Calculated properties

When the (10-10) surface of WN (space group P63mc) (7.6 Å film) is calculated with DFT-PBE, the work function is 4.34 eV. As measured, WN (phase not stated) has a work function of 5 eV.
When a TiAs(11-20) slab (space group P63/mmc, #194) (5.5 Å thick film) is calculated with DFT-PBE, the work function is 4.33 eV.
When a two-dimensional (2D) nanosheet of ordered Hf0.5Zr0.5Se1.5Te0.5 (space group Pm, #6) (3-layer stack) is calculated with PBE+D3(BJ), the work function is 4.98 eV.
When a TiGaSb(1 0 0) slab (space group Fdd2, #43) (3.9 Å thick film) is calculated with rev-vdW-DF2, the work function is 4.61 eV.
We ran DFT-PBE on the (001) surface of ZrTi2N3 (space group Immm) (4.6 Å film) and found that its work function is 3.49 eV.
We ran DFT-r2SCAN on the (100) surface of Ru2NiSi6 (space group Immm) (5.8 Å film) and found that its work function is 4.85 eV.
We ran DFT-r2SCAN on a two-dimensional (2D) nanosheet of TiSTe (space group P3m1, #156) (4-layer stack) (remark: doubtful) and found that its work function is 5.18 eV.
We ran DFT (LDA) on a NiCu6(1 0 0) slab (space group C2/m, #12) (12.6 Å thick film) and found that its work function is 4.97 eV.
We ran DFT-PBE on a Si2CGe(11-20) slab (space group P3m1, #156) (8.5 Å thick film) and found that its work function is 4.33 eV.
When a Co2NiSi6(1 0 0) slab (space group I4/mmm, #139) (3.8 Å thick film) is calculated with DFT (LDA), the work function is 4.86 eV.
When a two-dimensional (2D) nanosheet of TiSnS4 (space group Cm, #8) (3-layer stack) is calculated with PBE+D3(BJ) (remark: doubtful), the work function is 6.29 eV.
When a Ru3Ga4(0 0 1) slab (space group C2/m, #12) (4.8 Å thick film) is calculated with DFT-r2SCAN, the work function is 4.24 eV.